vapor-phase conversion of Ni(CO)3 into NiH(CH3)(CO)3 via CH4 oxidative addition | ωB97X-D3(BJ) (remark: a species has a lower, rearranged form; the path may end in a higher isomer of the product) | reaction entropy at 298 K and 1 bar -139.3 J/(mol K) | zero-point contribution to the reaction enthalpy 0.4 kJ/mol
elementary step Mo(CH2CHCHCH2)2* + * → Mo(CH2CHCHCH2)(CH2CHCCH2)* + H* on Mo(110) | harmonic transition-state theory on rev-vdW-DF2 (remark: this method missed its lab check on barriers; the barrier may be far too high, as the path may not begin at the reactant's lowest pose) | log10 of the forward rate constant in s⁻¹ (200 °C) 3.6 | log10 of the forward rate constant in s⁻¹ (300 °C) 5.3 | log10 of the forward rate constant in s⁻¹ (400 °C) 6.5 | log10 of the backward rate constant in s⁻¹ (300 °C, per site at unit coverages) 2.0
CH3C(CH3)O adspecies on the Al termination of Al3Ti(110) | r²SCAN+rVV10//rev-vdW-DF2 (remark: the same calculation in rev-vdW-DF2 missed its lab check on binding energies) | harmonic free energy of adsorption at 10 Pa (200 °C) 0.19 eV | harmonic free energy of adsorption at 10 Pa (300 °C) 0.48 eV | harmonic free energy of adsorption at 10 Pa (400 °C) 0.76 eV
beta-Si3N4 (space group P63/m), Si on N's site next to interstitial H, in its lowest form at each charge | DD-r²SCAN (remark: the pair may not be bound; not checked against measurements) | lowest principal value of the elastic dipole (positive if it expands the crystal) (charge -2, Fermi level at the valence band top) 0.0 eV | middle principal value of the elastic dipole (positive if it expands the crystal) (charge -2, Fermi level at the valence band top) 30.7 eV | highest principal value of the elastic dipole (positive if it expands the crystal) (charge -2, Fermi level at the valence band top) 32.7 eV